{"compound": "C15Nb20O4 (001)", "space_group": "P2/m, #10", "method": "DFT-r2SCAN", "surface energy per unit area [J m⁻²]": 0.07}
{"compound": "Ti5CuAl3", "space_group": "P63/mcm", "system": "(10-10) surface", "method": "DFT-r2SCAN", "surface energy per unit area [J m⁻²]": 1.83}
{"compound": "BaSr2Al2N4", "space_group": "Pnna", "system": "(010) surface", "method": "DFT-r2SCAN", "surface energy per unit area [J m⁻²]": 1.06}
{"compound": "AgNb3O28ReY11 (11-1)", "space_group": "P1, #1", "method": "DFT-r2SCAN", "surface energy per unit area [J m⁻²]": 1.10}
{"compound": "LuN4Pa3 (111)", "space_group": "Cmmm, #65", "method": "DFT-r2SCAN", "surface energy per unit area [J m⁻²]": 2.02}
{"compound": "Ac2HfS5 (110)", "space_group": "Pnma, #62", "method": "DFT-r2SCAN", "surface energy per unit area [J m⁻²]": 0.72}
{"compound": "F4HfMgO2Rb2 (001)", "space_group": "P4/mmm, #123", "method": "DFT-r2SCAN", "surface energy per unit area [J m⁻²]": 0.49}
{"compound": "BeMo2N4 (10-11)", "space_group": "P63/mmc, #194", "method": "DFT-r2SCAN", "surface energy per unit area [J m⁻²]": 0.36}
{"compound": "K2(NO2)(NO3)", "space_group": "P21/m", "system": "(100) surface", "method": "DFT-r2SCAN", "surface energy per unit area [J m⁻²]": 0.22}
{"compound": "BiNiPd2Te3", "space_group": "P3m1", "system": "(0001) surface, no spin", "method": "DFT-PBEsol", "surface energy per unit area [J m⁻²]": 0.23}
{"compound": "CoNb5 (041)", "space_group": "Cmmm, #65", "system": "without spin polarization", "method": "DFT-r2SCAN", "surface energy per unit area [J m⁻²]": 2.45}
{"compound": "tin monosulfide (210)", "space_group": "P213, #198", "method": "r2SCAN+rVV10", "surface energy per unit area [J m⁻²]": 0.43}
{"compound": "gadolinium zirconate (111)", "space_group": "Fd-3m, #227", "method": "DFT-r2SCAN", "remark": "may be polar", "surface energy per unit area [J m⁻²]": 1.50}
{"compound": "B3Ba4N6Na (110)", "space_group": "Im-3m, #229", "method": "DFT-r2SCAN", "remark": "may be polar", "surface energy per unit area [J m⁻²]": 1.00}
{"compound": "nickel orthovanadate (100)", "space_group": "P21/c, #14", "method": "DFT-r2SCAN", "surface energy per unit area [J m⁻²]": 0.51}
{"compound": "β-PtO2", "space_group": "Pnnm", "system": "(210) surface", "method": "DFT-r2SCAN", "surface energy per unit area [J m⁻²]": 1.76}
{"compound": "As9Ca11Cd10LaSe9 (10-1)", "space_group": "Cm, #8", "method": "r2SCAN+rVV10", "remark": "perhaps lowered by a distortion", "surface energy per unit area [J m⁻²]": 0.80}
{"compound": "Ag2LiSc (331)", "space_group": "Fm-3m, #225", "method": "DFT-r2SCAN", "remark": "perhaps lowered by a distortion", "surface energy per unit area [J m⁻²]": 0.99}
{"compound": "BaCdH4 (210)", "space_group": "Pnma, #62", "method": "DFT-r2SCAN", "surface energy per unit area [J m⁻²]": 0.30}
{"compound": "Ir2S3Si3 (10-14)", "space_group": "R-3, #148", "method": "r2SCAN+rVV10", "surface energy per unit area [J m⁻²]": 1.48}
{"compound": "BeO3Sr2 (010)", "space_group": "Cmce, #64", "method": "r2SCAN+rVV10", "surface energy per unit area [J m⁻²]": 0.87}
{"compound": "lead pyrotantalate (010)", "space_group": "Cmc21, #36", "method": "r2SCAN+rVV10", "surface energy per unit area [J m⁻²]": 0.67}
{"compound": "ordered spinel Li2MgMn3O8 (100)", "system": "alternative termination", "method": "DFT-r2SCAN", "remark": "may be polar", "surface energy per unit area [J m⁻²]": 1.41}
{"compound": "C27Ca26Se9Th (02-21)", "space_group": "P3m1, #156", "method": "DFT-r2SCAN", "surface energy per unit area [J m⁻²]": 0.82}
{"compound": "B6V5 (111)", "space_group": "Pmma, #51", "method": "DFT-r2SCAN", "surface energy per unit area [J m⁻²]": 3.32}
{"compound": "M'-lutetium tantalate (010)", "space_group": "P2/c, #13", "method": "DFT-r2SCAN", "surface energy per unit area [J m⁻²]": 0.80}
{"compound": "LiAlF4", "space_group": "P21/c", "system": "(011) surface", "method": "DFT-r2SCAN", "surface energy per unit area [J m⁻²]": 0.61}
{"compound": "AlLa2O6Rh (2-1-13)", "space_group": "R-3, #148", "method": "DFT-r2SCAN", "surface energy per unit area [J m⁻²]": 1.71}
{"compound": "Sm6ReO12", "space_group": "R-3", "system": "(3-1-21) surface", "method": "DFT-r2SCAN", "surface energy per unit area [J m⁻²]": 0.89}
{"compound": "Ag2Ta3 (001)", "space_group": "C2/m, #12", "method": "DFT-r2SCAN", "surface energy per unit area [J m⁻²]": 0.85}
{"compound": "AgAuSe (100)", "space_group": "C2/m, #12", "method": "DFT-r2SCAN", "surface energy per unit area [J m⁻²]": 0.33}
{"compound": "TcTi (310)", "space_group": "Pm-3m, #221", "method": "DFT-r2SCAN", "surface energy per unit area [J m⁻²]": 2.82}